First-principles data

rVV10 run on CdCl2-type cobalt chloride, two-dimensional structure, 4 layers thick finished: IP = 6.59 eV
HSE06 run on ordered AlAs0.8Sb0.2 in R3m, rhombohedral, (11-20) surface plane, film thickness 8.2 Å finished: IP = 5.58 eV
PBEsol run on BaLa2HfO6, thin (001)-oriented layer, around 9 Å in thickness, indices relative to the ordered structure's axes, outermost La exchanged for Sc finished: IP = 5.87 eV
PBE run on ordered Sc0.5Al0.5N in P4/mmm, tetragonal, (110) surface plane, film thickness 8.7 Å finished: IP = 3.67 eV
SCAN run on GeSSe, sheet (remark: doubtful) finished: IP = 6.35 eV
rev-vdW-DF2 run on GeBi2Te4 in R3m, rhombohedral, two-dimensional structure, 1L (remark: doubtful) finished: IP = 4.81 eV
LDA run on yttrium oxyiodide in P4/nmm, tetragonal, two-dimensional structure, 3 layers thick finished: IP = 6.37 eV
PBE run on Mg3ZnO4 in R-3m, (11-20) surface, 7.6 Å film finished: IP = 4.67 eV
PBE run on Na3AsSe4 in P-42_1c, tetragonal, (100) surface plane, film thickness 18.6 Å finished: IP = 5.50 eV
PBEsol run on In6As5Sb in Cm, (010) surface, 6.5 Å film finished: IP = 4.74 eV
PBEsol run on Ba2PbAs2 in Cmc21, (100) surface, 8.9 Å film finished: IP = 3.10 eV
r2SCAN+D4 run on CdCl2 in R-3m, sheet, 2 layers finished: IP = 8.35 eV
PBE run on tsumgallite (HGaO2), (010) surface plane, film thickness 6.0 Å finished: IP = 7.39 eV
SCAN run on ordered MgTe0.25Se0.75 in R3m, rhombohedral, (11-20) surface plane, film thickness 10.8 Å finished: IP = 5.94 eV
PBEsol run on ordered In0.75Ga0.25N in R3m, rhombohedral, (11-20) surface plane, film thickness 8.6 Å finished: IP = 5.22 eV
PBE run on WO2 in R3m, sheet, 2 layers finished: IP = 6.54 eV
PBEsol run on cotunnite-type thorium disulfide, (001) surface plane, film thickness 12.8 Å finished: IP = 5.16 eV
PW91 run on GaAlS3 in C2/m, monoclinic, (010) surface plane, film thickness 3.6 Å finished: IP = 5.52 eV
rev-vdW-DF2 run on ZrSeS2 in Pm, monoclinic, two-dimensional structure, 1L (remark: doubtful) finished: IP = 5.86 eV
r2SCAN run on Sr4CuCoN4 in C2/m, monoclinic, (100) surface plane, film thickness 18.6 Å finished: IP = 1.89 eV
PBE run on LaBiI6, neutral vacancy on the Bi sublattice in a sheet, calculated in a cell of 32 atoms finished: IP = 6.20 eV
PBE run on ScYN2, thin (11-20)-oriented layer, t ≈ 8 Å, outermost Sc atoms replaced with Al finished: IP = 3.42 eV
rev-vdW-DF2 run on W2MoS6 in Cm, monoclinic, two-dimensional structure, 1L finished: IP = 5.96 eV
r2SCAN run on BeMgO2 in P3m1, trigonal, (11-20) surface plane, film thickness 9.1 Å finished: IP = 5.63 eV